pristine (111) facet of Ag, ordered monolayer of the carboxylic acid C5H10O2 (R-COOH → RCOO* + ½ H2, R = butyl), 5.56 molecules per square nanometre, with 2 in the computational cell / rev-vdW-DF2 (remark: not checked against measurements) / reaction energy per molecule relative to the uncoated surface and gas-phase molecules (negative = favorable): -0.54 eV / area-normalised energy of reaction between the uncoated substrate and the vapour (negative when exothermic): -3.0 eV/nm² / WF of the uncoated surface: 4.77 eV
amorphous SiO₂ with 4.1 OH/nm², reaction [C4H10O3P]* + Ru(dmbd)(CO)3 → [C4H10O3P]Ru(dmbd)(CO)2* + CO (Ru(dmbd)(CO)3 = tricarbonyl(2,3-dimethylbutadiene)ruthenium) at a full inhibitor layer of butylphosphonic acid (bound by BuPO3H2 + OH* → PC4H10O3* + H2O; 3.4 per nm²), 1.45 nm² periodic slab, gas held at 10 Pa / transition-state theory on HSE06-D3(BJ)//r2SCAN+rVV10 (remark: not checked against measurements; one patch of a glass that a learned potential made; the slab has a lower form; with estimated vibrations) / Arrhenius activation energy for desorption of the gaseous product at 250 °C: 0.22 eV / log10 of the desorption rate constant of the gaseous product in s⁻¹ at 250 °C: 11.1